Simulation summary

tetragonal PdCoFe2 (P4/mmm)
functional: PBE
remark: without LO-TO splitting
highest zone-center phonon: 249 cm-1

rhombohedral AuNiMn2Sb2 (R3m)
functional: PET-OMat-S (machine-learned potential)
remark: without LO-TO splitting
highest zone-center phonon: 223 cm-1

AgCuAl3 (P3m1)
functional: PET-MAD-S 1.6 (machine-learned potential)
remark: without LO-TO splitting
highest zone-center phonon: 332 cm-1

orthorhombic ordered Zr0.5Ti0.5Si (Pmn2_1)
functional: PBE
remark: without LO-TO splitting
highest zone-center phonon: 418 cm-1

orthorhombic GeSi4C (Imm2)
functional: PET-OMat-S (machine-learned potential)
remark: without LO-TO splitting
highest zone-center phonon: 573 cm-1

orthorhombic MoB4 (Immm)
functional: PET-OMAD-S (machine-learned potential)
remark: without LO-TO splitting
highest zone-center phonon: 837 cm-1

In5GaAs6 (Cm)
functional: PET-OMat-S+D3(BJ) (machine-learned potential)
remark: without LO-TO splitting
highest zone-center phonon: 235 cm-1

orthorhombic Ti2ZrN3 (Immm)
functional: PBE
remark: without LO-TO splitting
highest zone-center phonon: 558 cm-1

orthorhombic TaCrO4 (Cmmm)
functional: PBE
remark: without LO-TO splitting
highest zone-center phonon: 767 cm-1

TaNbP2 (Pc)
functional: PBEsol
remark: without LO-TO splitting
highest zone-center phonon: 414 cm-1

orthorhombic NbTa2C3 (Immm)
functional: PBEsol
remark: without LO-TO splitting
highest zone-center phonon: 644 cm-1

hexagonal MoTiN2 (P-6m2)
functional: PET-OMAD-S (machine-learned potential)
remark: without LO-TO splitting
highest zone-center phonon: 650 cm-1

cubic NiRuHf2 (Fm-3m)
functional: PBE
remark: without LO-TO splitting
highest zone-center phonon: 161 cm-1

Li5Bi (R32)
functional: SevenNet-l3i5 (machine-learned potential)
remark: without LO-TO splitting
highest zone-center phonon: 342 cm-1

monoclinic In6Se5S (Cm)
functional: SevenNet-l3i5+D3(BJ) (machine-learned potential)
remark: without LO-TO splitting
highest zone-center phonon: 263 cm-1

trigonal CuCo (P-3m1)
functional: MACE-MPA-0 (machine-learned potential)
remark: without LO-TO splitting
highest zone-center phonon: 247 cm-1

MgScPtSi (P63mc)
functional: PBEsol
remark: without LO-TO splitting
highest zone-center phonon: 343 cm-1

AlBNAs (Cm)
functional: PET-MAD-S 1.6 (machine-learned potential)
remark: without LO-TO splitting
highest zone-center phonon: 1165 cm-1

tetragonal NiCoFe (I4mm)
functional: PET-OMat-S (machine-learned potential)
remark: without LO-TO splitting
highest zone-center phonon: 259 cm-1

rhombohedral ordered Ga0.8Al0.2Sb (R3m)
functional: PBEsol
remark: without LO-TO splitting
highest zone-center phonon: 322 cm-1

cubic SnNiCuAg (F-43m)
functional: PBE
remark: without LO-TO splitting
highest zone-center phonon: 173 cm-1

tetragonal ordered Sc0.5In0.5N (P4/mmm)
functional: r2SCAN
remark: without LO-TO splitting
highest zone-center phonon: 527 cm-1

PtPdGeSi (Pmc21)
functional: PBEsol
remark: without LO-TO splitting
highest zone-center phonon: 354 cm-1

W2MoS5Te (Cm)
functional: PET-OMAD-S+D3(BJ) (machine-learned potential)
remark: without LO-TO splitting
highest zone-center phonon: 440 cm-1